Computed values

Compound	Functional	Remark	Result
amorphous In0.2857Zn0.1429O0.5714	r²SCAN+rVV10	a learned potential made the glass; this method failed its lab check; its conductivities tend to be low	Allen-Feldman thermal conductivity (600 K) 0.885 W/(m K)
amorphous La0.88Al0.12O1.5	r²SCAN+rVV10	a learned potential made the glass; this method failed its lab check; its conductivities tend to be low	Allen-Feldman thermal conductivity (100 K) 0.431 W/(m K); Allen-Feldman thermal conductivity (150 K) 0.558 W/(m K); Allen-Feldman thermal conductivity (200 K) 0.637 W/(m K); Allen-Feldman thermal conductivity (250 K) 0.686 W/(m K); Allen-Feldman thermal conductivity (400 K) 0.755 W/(m K); Allen-Feldman thermal conductivity (500 K) 0.774 W/(m K)
amorphous Ge18Sb19Te63	r²SCAN+rVV10	a learned potential made the glass; this method failed its lab check; its conductivities tend to be low	Allen-Feldman thermal conductivity (600 K) 0.153 W/(m K)
amorphous Sn0.45In0.32Ga0.23O1.725	r²SCAN+rVV10	a learned potential made the glass; this method failed its lab check; its conductivities tend to be low	Allen-Feldman thermal conductivity (600 K) 0.922 W/(m K)